When orthorhombic InNiCoSb in Pmma, #51 (-3% equibiaxial strain in (100)) is calculated with GGA-PBEsol, the d_max from Ni to its first coordination shell is 2.603 Å and the strain perpendicular to the (100) plane is 4.429 %.
When orthorhombic Ni₈Y₂SiGe in Immm, #71 (-1% equibiaxial strain in (001)) is calculated with r2SCAN meta-GGA, the d_max from Ni to its first coordination shell is 2.884 Å and the strain perpendicular to the (001) plane is 0.797 %.